Calculated properties

With r2SCAN, we obtain for CdHg2ZnTe4 (space group R3m) a formation energy of -0.36 eV/atom. With r2SCAN+SOC, we obtain for BaMgAl (space group I4/mmm) a formation energy of -0.16 eV/atom. With PBEsol, we obtain for Li7Co (space group I4/mmm, No. 139) a formation energy of 0.20 eV/atom. With mBEEF, we obtain for InGaZnSc (space group Pmmm, No. 47) a formation energy of -0.45 eV/atom. With r2SCAN, we obtain for CaCsBr2Cl (space group Cmmm, No. 65) a formation energy of -2.45 eV/atom. Calculations on LuAlBr2Cl4 (space group P1) with r2SCAN+D3(BJ) yield a formation energy of -2.09 eV/atom. Calculations on Al2InBSb4 (space group Amm2, No. 38) with r2SCAN yield a formation energy of 0.06 eV/atom. Calculations on MoMg2O5 (space group Cmcm, No. 63) with r2SCAN+D3(BJ)-ATM yield a formation energy of -2.53 eV/atom. With r2SCAN+D3(BJ), we obtain for Ti3Se5Te (space group P3m1, No. 156) a formation energy of -1.22 eV/atom. Calculations on VMo2NbSi4 (space group Pmm2, No. 25) with r2SCAN yield a formation energy of -0.23 eV/atom. Calculations on Ta2CB (space group P-6m2, No. 187) with r2SCAN yield a formation energy of -0.45 eV/atom. With r2SCAN, we obtain for IrV (space group Cmcm, No. 63) a formation energy of -0.59 eV/atom. With MS1, we obtain for SbSeS (space group Cm, No. 8) (remark: doubtful: it includes the strain energy of another functional's geometry) a formation energy of -0.15 eV/atom. With HSE06, we obtain for AlRuTaTi (space group Pmmm, No. 47) a formation energy of -0.44 eV/atom. With LDA, we obtain for PtIrGeSi (space group Pmc21, No. 26) (remark: doubtful: it includes the strain energy of another functional's geometry) a formation energy of -0.62 eV/atom. With r2SCAN, we obtain for SnLi4SiS6 (space group Cm, No. 8) a formation energy of -1.15 eV/atom.